{"formula": "the reaction TiCl4* + H* → TiCl3* + HCl* on Si-terminated C54-TiSi2(111) precovered with 17.6 H per nm²", "case": "1.36 nm² cell", "xc": "harmonic transition-state theory on RPBE//rev-vdW-DF2", "remark": "the surface itself rearranges; the layer has a lower arrangement that the search missed; the barrier may be too high, as the path starts above the reactants' lowest state; the layer rearranges into a higher form than its reference, and a lower one may exist; the search may have missed a lower arrangement of the layer; may include a further rebuilding of the surface; may be too fast, as any rise to the separated fragments isn't counted", "base-10 logarithm of the per-site forward rate constant in s⁻¹ at 200 °C and unit coverages": -8.8, "base-10 logarithm of the per-site forward rate constant in s⁻¹ at 300 °C and unit coverages": -4.9, "base-10 logarithm of the per-site forward rate constant in s⁻¹ at 400 °C and unit coverages": -2.2}
{"formula": "scission of a ring bond in cyclo[CCCHCHCCHCHCH]*, yielding CHCHCCCHCHCCH*, on Rh(100)", "xc": "harmonic transition-state theory on optB88-vdW//rev-vdW-DF2", "remark": "the same calculation in rev-vdW-DF2 missed its lab check on barriers", "log₁₀ of the forward rate constant k_f (s⁻¹) at 200 °C": 4.7, "log₁₀ of the forward rate constant k_f (s⁻¹) at 300 °C": 6.3, "log₁₀ of the forward rate constant k_f (s⁻¹) at 400 °C": 7.4, "log10 of the reverse rate constant in s⁻¹ at 300 °C": -4.8}
{"formula": "reaction Ni(tmeda)* → Ni(CH3N(CH3)CH2CHN(CH3)CH3)* + H* on Al-terminated NiAl(100)", "case": "tmeda: tetramethylethylenediamine", "xc": "harmonic transition-state theory on optB88-vdW//rev-vdW-DF2", "remark": "the same calculation in rev-vdW-DF2 missed its lab check on barriers; the barrier may be too low, as DFT didn't follow the whole path", "log₁₀ of the forward rate constant k_f (s⁻¹) at 200 °C": 2.4, "log₁₀ of the forward rate constant k_f (s⁻¹) at 300 °C": 4.4, "log₁₀ of the forward rate constant k_f (s⁻¹) at 400 °C": 5.8, "log10 k_b (s⁻¹ per site, unit coverages) at 300 °C": -1.2}
{"formula": "the reaction Al(CH3CH(CH2)CH3)(Cp)* → Al(Cp)* + CH3CH(CH2)CH3* on Al/Rh-terminated RhAl(110)", "xc": "harmonic transition-state theory on optB88-vdW//rev-vdW-DF2", "remark": "the same calculation in rev-vdW-DF2 missed its lab check on barriers; an adsorbate's ring lies on the surface, and has nearly left its metal", "log₁₀ of the forward rate constant k_f (s⁻¹) at 200 °C": 4.7, "log₁₀ of the forward rate constant k_f (s⁻¹) at 300 °C": 6.4, "log₁₀ of the forward rate constant k_f (s⁻¹) at 400 °C": 7.5}
{"formula": "the reaction N2H4* → 2 NH2* on Ru(10-15) precovered with 2.2 tmm per nm²", "case": "1.35 nm² cell, tmm: trimethylenemethane", "xc": "harmonic transition-state theory on RPBE//rev-vdW-DF2", "remark": "the layer rearranges into a lower form than its reference; the layer has a lower arrangement that the search missed; counts from the reactant's rearranged layer; the search may have missed a lower arrangement of the layer", "log₁₀ of the forward rate constant k_f (s⁻¹) at 200 °C": 9.0, "log₁₀ of the forward rate constant k_f (s⁻¹) at 300 °C": 9.7, "log₁₀ of the forward rate constant k_f (s⁻¹) at 400 °C": 10.3}
{"formula": "the reaction CH3CHCC* → CH3CCC* + H* on Co/Si-terminated CoSi2(110)", "xc": "harmonic transition-state theory on rev-vdW-DF2", "remark": "this method missed its lab check on barriers", "log₁₀ of the forward rate constant k_f (s⁻¹) at 200 °C": 7.4, "log₁₀ of the forward rate constant k_f (s⁻¹) at 300 °C": 8.4, "log₁₀ of the forward rate constant k_f (s⁻¹) at 400 °C": 9.2, "log10 k_b (s⁻¹ per site, unit coverages) at 300 °C": 7.0}
{"formula": "reaction Ni(dmap)2* → Ni(CH3N(CH3)CHCH(CH3)O)(dmap)* + H* on Ni/Si-terminated NiSi(111)", "case": "dmap: 1-dimethylamino-2-propoxide", "xc": "harmonic transition-state theory on optB88-vdW//rev-vdW-DF2", "remark": "the same calculation in rev-vdW-DF2 missed its lab check on barriers; the barrier may be far too high, as the path may not begin at the reactant's lowest pose", "log₁₀ of the forward rate constant k_f (s⁻¹) at 200 °C": -9.8, "log₁₀ of the forward rate constant k_f (s⁻¹) at 300 °C": -5.9, "log₁₀ of the forward rate constant k_f (s⁻¹) at 400 °C": -3.2, "log10 k_b (s⁻¹ per site, unit coverages) at 300 °C": -3.4}
{"formula": "reaction Ni(tmeda)(CH3)Cl* + H* → Ni(tmeda)Cl* + CH4* on Ni(111)", "case": "tmeda: tetramethylethylenediamine", "xc": "harmonic transition-state theory on optB88-vdW//rev-vdW-DF2", "remark": "the same calculation in rev-vdW-DF2 missed its lab check on barriers; only an estimate, as no saddle converged; further bonds break past the saddle", "base-10 logarithm of the per-site forward rate constant in s⁻¹ at 200 °C and unit coverages": 5.6, "base-10 logarithm of the per-site forward rate constant in s⁻¹ at 300 °C and unit coverages": 6.9, "base-10 logarithm of the per-site forward rate constant in s⁻¹ at 400 °C and unit coverages": 7.9, "log10 k_b (s⁻¹ per site, unit coverages) at 300 °C": -4.1}
{"formula": "the reaction CH3C(CH)(CH2)NH2* → CH3C(C)(CH2)NH2* + H* on Pt(111)", "xc": "harmonic transition-state theory on optB88-vdW//rev-vdW-DF2", "remark": "the same calculation in rev-vdW-DF2 missed its lab check on barriers", "log₁₀ of the forward rate constant k_f (s⁻¹) at 200 °C": 5.7, "log₁₀ of the forward rate constant k_f (s⁻¹) at 300 °C": 7.1, "log₁₀ of the forward rate constant k_f (s⁻¹) at 400 °C": 8.1, "log10 k_b (s⁻¹ per site, unit coverages) at 300 °C": 6.7}
{"formula": "the reaction AlHCl2* → AlHCl* + Cl* on Al-terminated D023-ZrAl3(110)", "xc": "harmonic transition-state theory on RPBE//rev-vdW-DF2", "log₁₀ of the forward rate constant k_f (s⁻¹) at 200 °C": 10.2, "log₁₀ of the forward rate constant k_f (s⁻¹) at 300 °C": 10.6, "log₁₀ of the forward rate constant k_f (s⁻¹) at 400 °C": 11.0, "log10 k_b (s⁻¹ per site, unit coverages) at 300 °C": 10.7, "log10 of the reactive sticking probability at 300 °C": 0.0}
{"formula": "Langmuir–Hinshelwood step CH3OH* + Cl* → CH3O* + HCl* on the (110) surface of Mo precovered with 8.9 Cl per nm²", "case": "in-plane cell area 1.12 nm²", "xc": "harmonic transition-state theory on RPBE//rev-vdW-DF2", "remark": "the saddle has no imaginary mode on a rigid slab", "base-10 logarithm of the per-site forward rate constant in s⁻¹ at 200 °C and unit coverages": -2.6, "base-10 logarithm of the per-site forward rate constant in s⁻¹ at 300 °C and unit coverages": -0.5, "base-10 logarithm of the per-site forward rate constant in s⁻¹ at 400 °C and unit coverages": 1.0}
{"formula": "elementary step CH2CH(CH)O* + O* → CHCH(CH)O* + OH* on Ir(100)", "xc": "harmonic transition-state theory on optB88-vdW//rev-vdW-DF2", "remark": "the same calculation in rev-vdW-DF2 missed its lab check on barriers", "base-10 logarithm of the per-site forward rate constant in s⁻¹ at 200 °C and unit coverages": 2.4, "base-10 logarithm of the per-site forward rate constant in s⁻¹ at 300 °C and unit coverages": 4.3, "base-10 logarithm of the per-site forward rate constant in s⁻¹ at 400 °C and unit coverages": 5.6, "log10 k_b (s⁻¹ per site, unit coverages) at 300 °C": 3.9}
{"formula": "the reaction TaI5* → TaI4* + I* on Si-terminated TaSi2(10-12) precovered with 6.5 CH3 per nm²", "case": "1.53 nm² cell", "xc": "harmonic transition-state theory on optB88-vdW//rev-vdW-DF2", "remark": "the same calculation in rev-vdW-DF2 missed its lab check on clean surfaces' barriers; the surface itself rearranges; an adsorbed state may be short-lived; may be too fast, as any rise to the separated fragments isn't counted", "log₁₀ of the forward rate constant k_f (s⁻¹) at 200 °C": 9.5, "log₁₀ of the forward rate constant k_f (s⁻¹) at 300 °C": 10.0, "log₁₀ of the forward rate constant k_f (s⁻¹) at 400 °C": 10.4}
{"formula": "dissociation of CoH(PF3)4* into CoH(PF3)3* and PF3* on the Co/Si-terminated CoSi(100) surface precovered with 15.4 Si atoms per nm²", "case": "in-plane cell area 1.56 nm²", "xc": "harmonic transition-state theory on rev-vdW-DF2", "remark": "this method missed its lab check on clean surfaces' barriers; the layer is metastable; a lower path, on which other bonds change too, may exist", "log₁₀ of the forward rate constant k_f (s⁻¹) at 200 °C": -1.8, "log₁₀ of the forward rate constant k_f (s⁻¹) at 300 °C": 0.9, "log₁₀ of the forward rate constant k_f (s⁻¹) at 400 °C": 2.8, "log10 k_b (s⁻¹ per site, unit coverages) at 300 °C": -5.5, "log10 of the reactive sticking probability at 300 °C": -11.1}
{"formula": "reaction Hf(Cp)* → Hf(cyclo[CCHCHCHCH])* + H* on Hf/N-terminated HfN(100)", "xc": "harmonic transition-state theory on r²SCAN+rVV10//rev-vdW-DF2", "remark": "the same calculation in rev-vdW-DF2 missed its lab check on barriers", "log₁₀ of the forward rate constant k_f (s⁻¹) at 200 °C": 1.8, "log₁₀ of the forward rate constant k_f (s⁻¹) at 300 °C": 3.6, "log₁₀ of the forward rate constant k_f (s⁻¹) at 400 °C": 4.9, "log10 k_b (s⁻¹ per site, unit coverages) at 300 °C": 0.0}
{"formula": "the reaction SiHCl3* → SiHCl2* + Cl* on Si-terminated tetragonal WSi2(112) precovered with 14.5 Si per nm²", "case": "1.24 nm² cell", "xc": "harmonic transition-state theory on optB88-vdW//rev-vdW-DF2", "remark": "the same calculation in rev-vdW-DF2 missed its lab check on clean surfaces' barriers; an adsorbed state may be short-lived; the search may have missed a lower arrangement of the layer; the saddle is mainly another motion than the bond's breaking", "log₁₀ of the forward rate constant k_f (s⁻¹) at 200 °C": 8.3, "log₁₀ of the forward rate constant k_f (s⁻¹) at 300 °C": 9.0, "log₁₀ of the forward rate constant k_f (s⁻¹) at 400 °C": 9.5}
{"formula": "SiBrCl2* dissociation into SiBrCl* + Cl* on ScSi(010) (Sc/Si termination, c < a < b setting)", "xc": "harmonic transition-state theory on RPBE//rev-vdW-DF2", "remark": "the barrier may be too low, as DFT didn't follow the whole path", "log₁₀ of the forward rate constant k_f (s⁻¹) at 200 °C": 11.5, "log₁₀ of the forward rate constant k_f (s⁻¹) at 300 °C": 11.6, "log₁₀ of the forward rate constant k_f (s⁻¹) at 400 °C": 11.8, "log10 k_b (s⁻¹ per site, unit coverages) at 300 °C": 1.4}
{"formula": "RuO3* → RuO2* + O* on Al/Ru-terminated RuAl(110)", "xc": "harmonic transition-state theory on optB88-vdW//rev-vdW-DF2", "remark": "the same calculation in rev-vdW-DF2 missed its lab check on barriers; the barrier may be far too high, as the top wasn't joined to the reactant; no saddle, as the path falls straight to the products", "log₁₀ of the forward rate constant k_f (s⁻¹) at 200 °C": 8.6, "log₁₀ of the forward rate constant k_f (s⁻¹) at 300 °C": 9.2, "log₁₀ of the forward rate constant k_f (s⁻¹) at 400 °C": 9.7, "log10 k_b (s⁻¹ per site, unit coverages) at 300 °C": 3.7, "log10 of the reactive sticking probability at 300 °C": 0.0}
{"formula": "SiCl4* → SiCl3* + Cl* step on Si-terminated NbSi2(10-12) at a N(CH3)2 precoverage of 3.3 nm⁻²", "case": "in-plane cell area 1.53 nm²", "xc": "harmonic transition-state theory on RPBE//rev-vdW-DF2", "remark": "the search may have missed a lower arrangement of the layer; may be too fast, as any rise to the separated fragments isn't counted; the reactant is unbound in this method, so this means little", "log₁₀ of the forward rate constant k_f (s⁻¹) at 200 °C": -6.7, "log₁₀ of the forward rate constant k_f (s⁻¹) at 300 °C": -3.4, "log₁₀ of the forward rate constant k_f (s⁻¹) at 400 °C": -1.2}
{"formula": "the reaction MoI4* + H* → MoI3* + HI* on Si-terminated hexagonal MoSi2(10-11)", "xc": "harmonic transition-state theory on r²SCAN+rVV10//rev-vdW-DF2", "remark": "the same calculation in rev-vdW-DF2 missed its lab check on barriers; the surface itself rearranges; the path's real top is probably higher; only an estimate, as no saddle converged; further bonds break past the saddle", "base-10 logarithm of the per-site forward rate constant in s⁻¹ at 200 °C and unit coverages": 0.2, "base-10 logarithm of the per-site forward rate constant in s⁻¹ at 300 °C and unit coverages": 2.6, "base-10 logarithm of the per-site forward rate constant in s⁻¹ at 400 °C and unit coverages": 4.3, "log10 k_b (s⁻¹ per site, unit coverages) at 300 °C": 12.0}
{"formula": "elementary step SiH2Br* → SiHBr* + H* on the Si-terminated (210) surface of HfSi (cell with b < c < a)", "xc": "harmonic transition-state theory on r²SCAN+rVV10//rev-vdW-DF2", "remark": "the same calculation in rev-vdW-DF2 missed its lab check on barriers", "log₁₀ of the forward rate constant k_f (s⁻¹) at 200 °C": 9.7, "log₁₀ of the forward rate constant k_f (s⁻¹) at 300 °C": 10.3, "log₁₀ of the forward rate constant k_f (s⁻¹) at 400 °C": 10.7, "log10 k_b (s⁻¹ per site, unit coverages) at 300 °C": 11.1}
{"formula": "reaction CuCl* + H* → Cu* + HCl* on Al/Cu-terminated η2-CuAl(001) (axes b < c < a)", "xc": "harmonic transition-state theory on optB88-vdW//rev-vdW-DF2", "remark": "the same calculation in rev-vdW-DF2 missed its lab check on barriers; only an estimate, as no saddle converged", "base-10 logarithm of the per-site forward rate constant in s⁻¹ at 200 °C and unit coverages": -7.3, "base-10 logarithm of the per-site forward rate constant in s⁻¹ at 300 °C and unit coverages": -3.7, "base-10 logarithm of the per-site forward rate constant in s⁻¹ at 400 °C and unit coverages": -1.1, "log10 k_b (s⁻¹ per site, unit coverages) at 300 °C": 12.6}
{"formula": "TiF4* → TiF3* + F* step on Al-terminated Al3Ti(110) at a C2H5 precoverage of 5.7 nm⁻²", "case": "in-plane cell area 1.4 nm²", "xc": "harmonic transition-state theory on optB88-vdW//rev-vdW-DF2", "remark": "the same calculation in rev-vdW-DF2 missed its lab check on clean surfaces' barriers; the surface itself rearranges; the layer rearranges into a higher form than its reference, and a lower one may exist; an adsorbed state may be short-lived; the barrier may be too high, as the path starts above the reactants' lowest state; the saddle has no imaginary mode on a rigid slab; may be too fast, as any rise to the separated fragments isn't counted", "log₁₀ of the forward rate constant k_f (s⁻¹) at 200 °C": 4.3, "log₁₀ of the forward rate constant k_f (s⁻¹) at 300 °C": 5.7, "log₁₀ of the forward rate constant k_f (s⁻¹) at 400 °C": 6.8}
{"formula": "elementary step SiH3N(CH3)2* → SiH2N(CH3)2* + H* on the Cl-precovered (7.6 per nm²) Si-terminated IrSi(011) surface, axes b < a < c", "case": "in-plane cell area 1.57 nm²", "xc": "harmonic transition-state theory on r²SCAN+rVV10//rev-vdW-DF2", "remark": "the same calculation in rev-vdW-DF2 missed its lab check on clean surfaces' barriers; it may split as it lands; the layer rearranges into a higher form than its reference, and a lower one may exist; may be too fast, as any rise to the separated fragments isn't counted", "log₁₀ of the forward rate constant k_f (s⁻¹) at 200 °C": 5.3, "log₁₀ of the forward rate constant k_f (s⁻¹) at 300 °C": 6.0, "log₁₀ of the forward rate constant k_f (s⁻¹) at 400 °C": 6.5}